formula & space group & system & lab value & functional & remark & result \\
\hline
orthorhombic TiW$_{2}$MoSi$_{8}$ & Cmmm & - & - & DFT (PBEsol) & - & θ$_{D}$ from elastic constants 656.5 K \\
Mg2PbS3 & P-3m1 & +1% biaxial strain in the (0001) plane & - & DFT (PBEsol) & - & strain energy E$_{s}$ 1.438 meV per atom; mean in-plane stress σ$_{∥}$ (positive = tensile) 1.188 GPa \\
CoCrN2 & P63mc & - & - & PET-OMat-S (machine-learned potential) & - & Hill-averaged shear modulus G$_{H}$ 130.5 GPa; VRH-averaged elastic modulus E 339.2 GPa; c$_{11}$ 485.6 GPa; c$_{12}$ 155.6 GPa; c$_{13}$ 137.8 GPa; c$_{33}$ 743.6 GPa \\
orthorhombic BaCaZnAs$_{2}$ & Cmc2$_{1}$ & - & - & MACE-MPA-0+D3(BJ) (machine-learned potential) & - & enthalpy of formation -1.01 eV per atom \\
orthorhombic RbIn$_{2}$ & Imma & - & - & DFT (PBEsol) & - & θ$_{D}$ from elastic constants 149.4 K \\
trigonal MgZr & P-3m1 & - & - & hybrid DFT (HSE06) & - & calculated energy gap 0.00 eV \\
rhombohedral CaZn$_{2}$Si & R-3m & - & - & BEEF-vdW & - & cell volume per atom 20.9 Å^3/atom \\
TaVCu6Zn4 & I4/mmm & at 15 GPa & - & r²SCAN+SOC & - & cell volume per atom 11.8 Å^3/atom \\
tetragonal Fr$_{2}$MgH$_{4}$ & I4/mmm & - & - & DD-r²SCANH & - & calculated direct gap E$_{g}$,dir 5.132 eV \\
tetragonal ordered Ge$_{0.25}$Si$_{0.75}$ & P-4m2 & under biaxial strain of +1.5% in the (001) plane & Ge0.25Si0.75 (alloy, amorphous): thermal conductivity = 0.76 W/(m K) (298 K, cross-plane, sputtered film) & DFT (PBEsol) & - & softest optical mode frequency at q = 0 (negative if unstable) 117.6 cm-1; mean κ$_{lat}$ (T = 300 K) 68.88 W/m·K; κ$_{L}$ perpendicular to c at 300 K 74.24 W/m·K; orientation-averaged phonon thermal conductivity at 300 K for isotopically pure material 75.94 W/m·K \\
cubic Y$_{4}$NO$_{3}$ & Pm-3m & - & - & DFT (r2SCAN) & - & enthalpy of formation -2.81 eV per atom \\
cubic V$_{8}$N & Fm-3m & - & - & MACE-MPA-0 (machine-learned potential) & - & softest optical mode frequency at q = 0 (negative if unstable) -65.14 cm-1 \\
tetragonal GaVO$_{4}$ & I-4 & - & - & hybrid DFT (HSE06) & - & calculated energy gap 5.07 eV \\
trigonal MnGe$_{2}$SeTe$_{2}$ & P3m1 & - & - & DFT-LDA & not the ground state & softest optical mode frequency at q = 0 (negative if unstable) 53.66 cm-1 \\
Ni5Sb & Cmmm & - & - & DFT (PBEsol) & - & bulk modulus 205 GPa \\
cubic SrCu$_{2}$ & Fd-3m & with the lattice vectors of SrPt$_{2}$ & - & DFT (r2SCAN) & - & density of states within about 0.2 eV of the Fermi energy 0.649 states/eV per atom \\